crystal & symmetry & system & theory & remark & result \\
\hline
cleavage of adsorbed SiH$_{3}$Cl into adsorbed SiH$_{2}$Cl and one H adatom on the Si-terminated (021) face of TiSi$_{2}$ in the C49 structure (lattice constants ordered a < c < b) & - & - & RPBE//rev-vdW-DF2 & not checked against measurements & reaction energy E$_{rxn}$, non-interacting separate adsorbates -0.86 eV \\
ZrSi & Cmcm & interstitial Si & LAK + defect scattering theory & not checked against measurements; may not be converged with the cell's size & orientationally averaged specific residual resistivity (dilute limit) 30.5 μΩ cm per at.% \\
monoclinic gallium(III) oxide & - & substitutional manganese impurity at the gallium site (Mn$_{Ga}$), charge +1, spin 3/2, on the Ga site with 6 O at a mean 2.00 Å, about Cs symmetry, nucleus: Mn with 6 O at 1.87 to 1.97 Å, part of the defect and with the most spin & r2SCAN on HSE06 geometries & transition-metal guests' couplings missed their lab check; the orbital term is left out, and may be large & A$_{iso}$(⁵⁵Mn) -108 MHz; ⁵⁵Mn anisotropic hyperfine coupling b (A∥ = a + 2b) 3.45 MHz \\
Br/Si(100), coverage 1.7 Br nm⁻², adsorbed on the clean p(2×2) buckled-dimer reconstruction & - & 1.18 nm² surface cell & r2SCAN+rVV10 & - & average Bader charge, before surface modification, on surface Si atoms that receive 1 added Br -0.02 e; mean QTAIM (Bader) atomic charge of surface Si in the modified surface, 1 added Br attached 0.60 e; d$_{bb}$(Si–Si), mean over intact back bonds, before modification, surface Si bonded to 1 added Br 2.352 Å; mean Si–Si back-bond length after modification, intact back bonds of surface Si bonded to 1 added Br 2.377 Å \\
amorphous Ga-Zn mixed oxide with a molar Ga-to-Zn ratio of 1:2 & - & Zn atom (bonded to 3 O; to 4 O without the defect; 2.89 Å from the defect) at interstitial H (charge -1; as H on metal; nearest metals Ga at 1.5 Å, Zn at 2.2 Å, Zn at 2.3 Å, Zn at 2.9 Å and Zn at 3.4 Å) & r2SCAN meta-GGA & not checked against measurements; a learned potential made the glass; usually not the lowest form at this charge; without the cell's charged background, about 0.2 eV higher per unit of positive charge; with the core hole its sign may differ & Zn 1s binding energy shift in the initial-state approximation, relative to the Zn mean in the pristine film 0.59 eV; initial-state ΔBE(Zn 1s) vs. the same atom without the defect 0.65 eV \\
solid Ti(hmds)2Cl2 & - & molecular solid, space group P212121, 4 formula units in the primitive cell & rev-vdW-DF2 & this method missed its lab check on differences between like compounds; this functional's sublimation energies depend on the pseudopotentials & static sublimation energy without vibrational contributions 121.5 kJ mol⁻¹; molar enthalpy of sublimation at T = 298 K, taken as the electronic sublimation energy minus 2RT 116.5 kJ mol⁻¹; rigid-molecule static sublimation energy (in-crystal molecular geometry) 127.8 kJ mol⁻¹; single-molecule energy change on optimisation in vacuo from the solid-state geometry -6.3 kJ mol⁻¹ \\
ScGe2 & Cmcm & averaged over orientations, single crystal with fully diffuse surfaces & r2SCAN + a Boltzmann size-effect model & not checked against measurements; its bulk resistivity comes from a calculation that missed its lab check & line resistivity at 295 K (5 nm CD, aspect ratio 1) 49.6 uOhm cm; line resistivity at 295 K (10 nm CD, aspect ratio 1) 35.1 uOhm cm; line resistivity at 295 K (20 nm CD, aspect ratio 1) 27.8 uOhm cm; line resistivity at 295 K (50 nm CD, aspect ratio 1) 23.7 uOhm cm \\
amorphous Al$_{2}$O$_{3}$ with 7.2 F/nm² & - & reaction Al* + 3 F* + 2 NH3(g) → Al vacancy + AlF3(NH3)2(g) at a top Al atom (originally bonded to 2 O and 2 F), 1.11 nm² surface cell & HSE06-D3(BJ)//r2SCAN+rVV10 & not checked against measurements; one patch of a glass that a learned potential made; the surface is metastable, as it has a lower form & overall reaction energy per removed atom 0.50 eV \\